GGA-PBEsol gives Al₃AsGaSb₃ (R3m) an elastic modulus C33 of 111.1 GPa, an elastic modulus C44 of 27.81 GPa, a ν (Hill average) of 0.266, a Vickers hardness (empirical model) of 4.717 GPa, a longitudinal wave speed c_L in a polycrystal of 4.680 km s⁻¹ and a transverse sound velocity v_t of the polycrystalline aggregate of 2.641 km s⁻¹.
r2SCAN meta-GGA gives Ca₂LuS₃ (P-3m1) an elastic modulus C33 of 130.7 GPa, an elastic modulus C44 of 63.97 GPa, a ν (Hill average) of 0.218, a longitudinal wave speed c_L in a polycrystal of 5.656 km s⁻¹, a transverse sound velocity v_t of the polycrystalline aggregate of 3.395 km s⁻¹ and a Debye temperature from elastic constants of 402.0 K.
GGA-PBEsol gives As₂CaCs₂Mg (P-4m2) an elastic modulus C33 of 30.93 GPa, an elastic modulus C44 of 9.74 GPa, a ν (Hill average) of 0.244, a longitudinal wave speed c_L in a polycrystal of 3.184 km s⁻¹, a transverse sound velocity v_t of the polycrystalline aggregate of 1.852 km s⁻¹ and a Debye temperature from elastic constants of 191.3 K.
GGA-PBEsol predicts that C₂MoNZr₂ (P-3m1) has an elastic modulus C33 of 485.9 GPa, an elastic modulus C44 of 213.4 GPa, a Drude plasma energy ħω_p averaged over directions of 4.027 eV, an ω_p (basal plane) of 4.155 eV, a Drude ħω_p (c-axis component) of 3.758 eV and a product of resistivity and electron mean free path, averaged over directions of 14.07 10⁻¹⁶ Ω m².
GGA-PBEsol predicts that Pt3Pd5 (R-3m) has an elastic modulus C33 of 352.4 GPa, an elastic modulus C44 of 55.73 GPa, a ν (Hill average) of 0.371, a longitudinal wave speed c_L in a polycrystal of 4.553 km s⁻¹, a transverse sound velocity v_t of the polycrystalline aggregate of 2.064 km s⁻¹ and a Debye temperature from elastic constants of 282.9 K.
GGA-PBEsol predicts that ordered AlP₀.₆Sb₀.₄ (I-4m2) has an elastic modulus C33 of 100.1 GPa, an elastic modulus C44 of 45.67 GPa, a ν (Hill average) of 0.280, a Vickers hardness (empirical model) of 5.546 GPa, a longitudinal wave speed c_L in a polycrystal of 6.023 km s⁻¹ and a transverse sound velocity v_t of the polycrystalline aggregate of 3.329 km s⁻¹.
GGA-PBEsol gives K4SSe (P4/mmm) an elastic modulus C33 of 34.11 GPa, an elastic modulus C44 of 8.46 GPa, a ν (Hill average) of 0.290, a longitudinal wave speed c_L in a polycrystal of 3.846 km s⁻¹, a transverse sound velocity v_t of the polycrystalline aggregate of 2.091 km s⁻¹ and a Debye temperature from elastic constants of 213.5 K.
GGA-PBEsol predicts that AlGaIn₂N₄ (I-4) has an elastic modulus C33 of 212.5 GPa, an elastic modulus C44 of 117.5 GPa, a ν (Hill average) of 0.292, a Vickers hardness (empirical model) of 11.90 GPa, a longitudinal wave speed c_L in a polycrystal of 6.626 km s⁻¹ and a transverse sound velocity v_t of the polycrystalline aggregate of 3.591 km s⁻¹.